First-principles data

| crystal | space group | case | measured | theory | remark | static permittivity |
|---|---|---|---|---|---|---|
| Ba2ZnO3 | Pnma | - | - | r2SCAN+D3(BJ)-ATM | - | 16.3 |
| LaNa₂CsCl₆ | R3, rhombohedral | - | - | DFT-r2SCAN | - | 6.1 |
| Mg3CdSe4 | Cmmm | - | - | DFT-PBEsol | doubtful | 21.5 |
| 2H-YCuO2 | P63/mmc | +0.5% biaxial strain in the (0001) plane | - | DFT-PBEsol | - | 11.2 |
| CdCaAsH | P6₃mc, hexagonal | - | - | PBEsol+D3(BJ)-ATM | - | 15.5 |
| Ca₄Cl₅F₃ | Pm, monoclinic | - | - | DFT-PBEsol | - | 14.2 |
| SrCu2SiS3Se | P1 | -0.8% biaxial strain in the (001) plane | - | DFT-r2SCAN | - | 10.8 |
| beta-BeO | - | +4.5% biaxial strain parallel to (110) | unstrained BeO (P63mc): static permittivity = 6.6 (at 10 GHz) | r2SCAN+D3(BJ) | - | 7.5 |
| GaAlSe₅ | I-4, tetragonal | 0.5 GPa | - | r2SCAN+D3(BJ)-ATM | - | 21.9 |
| ZrMg₂O₄ | Pbam, orthorhombic | - | - | SOGGA | - | 18.2 |
| Mg₆Se₂TeS₃ | P1, triclinic | - | - | DFT-r2SCAN | - | 6.8 |
| Mg3Zn4S7 | R3m | - | - | DFT-r2SCAN | - | 7.6 |
| Li₂RbCsSe₂ | P4mm, tetragonal | - | - | r2SCAN+D3(BJ)-ATM | - | 8.1 |
| TiSc₂CaO₆ | R-3, rhombohedral | - | - | DFT-PBEsol | - | 22.1 |
| SnLi₂GeSe₃S | Cm, monoclinic | -1.6% biaxial strain parallel to (100) | - | DFT-r2SCAN | - | 20.0 |
| SnZnMgO₄ | Imma, orthorhombic | - | - | DFT-PBEsol | - | 10.1 |